First-principles data

| Formula | System | Method | Remark | Result |
|---|---|---|---|---|
| the reaction Ru(cymene)(chd)* → Ru(cyclo[CH2CHCHCHCHCH])(cymene)* + H* on Ru(0001) precovered with 0.6 cymene per nm² | 1.59 nm² cell, chd: 1,3-cyclohexadiene, cymene: p-cymene | optB88-vdW//rev-vdW-DF2 | the same calculation in rev-vdW-DF2 missed its lab check on clean surfaces' barriers | activation energy from the adsorbed reactant 0.67 eV; ΔE_a,app (covered − clean), with gas-phase reference states 0.16 eV |
| reaction Mo((CH3)3CN)2(N(CH3)2)2* → Mo((CH3)3CN)2(CH3NCH2)(N(CH3)2)* + H* on Mo(110) precovered with 4.6 NH per nm² | slab area 1.75 × 10⁻¹⁴ cm² per cell | rev-vdW-DF2 | this method missed its lab check on clean surfaces' barriers | activation energy from the adsorbed reactant 0.45 eV; E_a,app (from the gas-phase reactant) -3.06 eV; ΔE_a,app (covered − clean), with gas-phase reference states 1.20 eV |
| reaction Rh(Me-amd)* → Rh* + Me-amd* on Rh(111) | Me-amd: N,N'-dimethylacetamidinate | optB88-vdW//rev-vdW-DF2 | the same calculation in rev-vdW-DF2 missed its lab check; the saddle has no imaginary mode on a rigid slab | activation energy from the adsorbed reactant 0.10 eV |
| SiBr2Cl* → SiBr2* + Cl* on the Si-terminated (10-11) surface of hexagonal MoSi2 | - | optB88-vdW//rev-vdW-DF2 | the same calculation in rev-vdW-DF2 missed its lab check; the surface itself rearranges | activation energy from the adsorbed reactant 0.33 eV |
| the reaction cyclo[CCH2CH2CHCCH2CH2CH]* → cyclo[CCH2CH2CHCCHCH2CH]* + H* on Ir(111) | - | optB88-vdW//rev-vdW-DF2 | the same calculation in rev-vdW-DF2 missed its lab check | activation energy from the adsorbed reactant 0.41 eV |
| Ni(CH2CHCH2)2* → Ni(CH2CHCH2)(CH2CHCH)* + H* on Ni/Si-terminated NiSi(111) | - | RPBE//rev-vdW-DF2 | - | activation energy from the adsorbed reactant 1.26 eV; E_a,app (from the gas-phase reactant) -0.53 eV |
| elementary step *SiH3OC(CH3)(CHC(CH3)(O)) → *SiH2OC(CH3)(CHC(CH3)(O)) + *H on the Si termination of IrSi(011) (cell axes b < a < c) | - | RPBE//rev-vdW-DF2 | a lower, chelated state may have been missed; the saddle has no imaginary mode on a rigid slab; it probably has a faster way to split; the saddle is mainly another motion than the bond's breaking | activation energy from the adsorbed reactant 0.02 eV |
| reaction Ru(dmbd)(CO)3* → Ru(CO)3* + dmbd* on Al-terminated RuAl(100) | dmbd: 2,3-dimethylbutadiene | RPBE//rev-vdW-DF2 | DFT didn't follow the whole path; the reactant is unbound in this method, so this means little | activation energy from the adsorbed reactant 0.30 eV |
| H-transfer step from adsorbed C2H2 to the W(110) surface, C2H2* → CHC* + H* | - | RPBE//rev-vdW-DF2 | - | activation energy from the adsorbed reactant 1.21 eV; E_a,app (from the gas-phase reactant) -2.63 eV |
| CpAl(N(CH3)2)(ads) → Al(N(CH3)2)(ads) + Cp(ads) on the Al/Ir-terminated (110) surface of IrAl | - | optB88-vdW//rev-vdW-DF2 | the same calculation in rev-vdW-DF2 missed its lab check | activation energy from the adsorbed reactant 0.35 eV |
| CH2CH* → C2H2* + H* on the Si-terminated Mo3Si(110) surface | - | rev-vdW-DF2 | this method missed its lab check | activation energy from the adsorbed reactant 0.71 eV |
| the reaction Si3H8* → SiH3SiH2SiH2* + H* on Si-terminated C54-TiSi2(111) precovered with 8.8 Si per nm² | 1.36 nm² cell | r²SCAN+rVV10//rev-vdW-DF2 | the same calculation in rev-vdW-DF2 missed its lab check on clean surfaces' barriers | activation energy from the adsorbed reactant 0.83 eV; reverse activation barrier from the separately adsorbed products 1.62 eV; E_a,app (from the gas-phase reactant) 0.35 eV |